When C8H8Cu2N8 (P21/c) is calculated with r2SCAN+rVV10, the hole mass (along c) is 1.9 m_e, the hole mass (along b) is 9.9 m_e and the hole mass (normal to the bc plane) is 36 m_e.
We ran r2SCAN on tetragonal scandium monosilicate (I41/amd) and found that its hole mass (in the ab plane) is 1.9 m_e and its hole mass (along c) is 2.5 m_e.